{"compound": "BaLaNO", "space_group": "Pmc21", "system": "neutral La vacancy, 32-atom cell, from the pure elements", "method": "r²SCAN", "ΔEf [eV]": 7.37}
{"compound": "CaGa2As2O7", "space_group": "R32", "system": "F substituting for O (2-fold site), 1 in 21", "method": "PBEsol", "ΔE_sub [eV]": 1.11}
{"compound": "(101) Y3Ag2In surface", "space_group": "P4/mmm", "system": "3.4 Å film", "method": "PET-OMAD-S (machine-learned potential)", "surface energy [J/m^2]": 1.22}
{"compound": "LaPrAg2O5", "space_group": "Cm", "method": "mBEEF", "remark": "doubtful: it includes the strain energy of another functional's geometry", "enthalpy of formation [eV atom⁻¹]": -2.14}